We ran GGA-PBEsol on the (100) surface of Ca1 Cu1 Sn1 in #129 (4.4 Å film) (remark: doubtful) and found that its mean density of states in a window of roughly ±0.2 eV centred on EF is 0.608 states/eV per atom.
We ran rev-vdW-DF2 on the (11-20) surface of Ag1 Ba1 Pd1 Zn1 in #160 (4.5 Å film) and found that its mean density of states in a window of roughly ±0.2 eV centred on EF is 0.471 states/eV per atom.
When the (010) surface of Co1 Ni2 Se4 in #12 (9.0 Å film) is calculated with HSE, the mean density of states in a window of roughly ±0.2 eV centred on EF is 0.247 states/eV per atom.
When the (001) surface of Ti2NbPd8 in C2/m (18.0 Å film) is calculated with optB88-vdW, the mean density of states in a window of roughly ±0.2 eV centred on EF is 0.603 states/eV per atom.
When the (11-20) surface of Au2 Mg1 Sc1 Si2 in #187 (6.3 Å film) is calculated with r²SCAN, the mean density of states in a window of roughly ±0.2 eV centred on EF is 0.260 states/eV per atom.
We ran v2-sregTM on the (100) surface of Mo2 Ta3 W1 in #65 (11.5 Å film) and found that its mean density of states in a window of roughly ±0.2 eV centred on EF is 0.794 states/eV per atom.
We ran GGA-PBEsol on the (001) surface of As2 Ni4 Sc1 in #136 (5.6 Å film) and found that its mean density of states in a window of roughly ±0.2 eV centred on EF is 0.965 states/eV per atom.
When the (100) surface of Nb2 Se1 in #12 (13.9 Å film) is calculated with vdW-DF-cx, the mean density of states in a window of roughly ±0.2 eV centred on EF is 0.522 states/eV per atom.